Ca5MgBr12 (C2/m, no. 12) / DFT-HSE06 / computed band gap 5.7 eV
Ba4SbS2 (Cmcm, no. 63) / r2SCAN+rVV10 / computed band gap 0.0 eV
Rb2MgSnS4 (I-4, no. 82) / DFT-HSE06 / computed band gap 3.6 eV
Fe2IrSi (F-43m, no. 216) / DFT-r2SCAN / computed band gap 0.0 eV
Ag2CuCdBr6 (P1, no. 1) / DFT-HSE06 / computed band gap 1.2 eV
AmOCl (P4/nmm, no. 129) / DFT-HSE06 / computed band gap 2.2 eV
Ca3PuO6 (R-3, no. 148) / r2SCAN+U / computed band gap 1.4 eV
Nb2SeSBr2 (Imm2) / DFT-HSE06 / computed band gap 0.9 eV
C24H18Cl4N2O8 (P-1, no. 2) / DFT-HSE06 / computed band gap 1.6 eV
TlAs4O6Br (P6/mmm, no. 191) / DFT-HSE06 / computed band gap 4.3 eV
C18H10N4 (C2/c, no. 15) / DFT-HSE06 / computed band gap 3.9 eV
CsLiN2H4S2O6 (P-1, no. 2) / DFT-HSE06 / computed band gap 7.3 eV
Sr2LaGaSe5 (Cmc2_1, no. 36) / DFT-HSE06 / computed band gap 1.9 eV
BaPuCl6 (R-3, no. 148) / DFT-HSE06 / computed band gap 2.8 eV
FeV3(PO4)6 (R3) / DFT-HSE06 / computed band gap 2.5 eV
Hg2SiF6 (P-1, no. 2) / r2SCAN+rVV10 / computed band gap 3.3 eV
Rb3PmEr2S6 (C2/m, no. 12) / DFT-HSE06 (remark: 4f levels left out) / computed band gap 3.2 eV
LaGd3O4Cl4 (Amm2, no. 38) / DFT-HSE06 / computed band gap 6.0 eV
V6CoIr (Pm-3, no. 200) / DFT-r2SCAN / computed band gap 0.0 eV
Cu3Mn3Te2O16 (Cm, no. 8) / DFT-HSE06 / computed band gap 0.3 eV
Cs2ScV3F12 (R-3m, no. 166) / DFT-HSE06 / computed band gap 0.0 eV
SrLaAgSn (F-43m) / DFT-r2SCAN / computed band gap 0.0 eV
EuAmO4 (R-3m, no. 166) / DFT-HSE06 / computed band gap 0.3 eV
K4Er3InO8 (R-3m, no. 166) / DFT-HSE06 (remark: 4f levels left out) / computed band gap 4.5 eV
Cs2HBO2 (Cmc2_1, no. 36) / DFT-HSE06 / computed band gap 5.2 eV
CsNaThBr6 (P-31c) / r2SCAN+rVV10 / computed band gap 4.6 eV
Au4AlP10 (R3m, no. 160) / DFT-r2SCAN / computed band gap 0.0 eV
Na2Li3TlBr6 (C2/m, no. 12) / DFT-HSE06 / computed band gap 3.6 eV
C7H7ClCuNO2 (P2_1/c, no. 14) / DFT-HSE06 / computed band gap 2.6 eV
Sr3Pd2Al4 (C2/m, no. 12) / DFT-r2SCAN / computed band gap 0.0 eV
GdFe3(BO3)4 (R32) / DFT-HSE06 / computed band gap 3.8 eV
CaRh3Ga2 (P6/mmm, no. 191) / DFT-r2SCAN / computed band gap 0.0 eV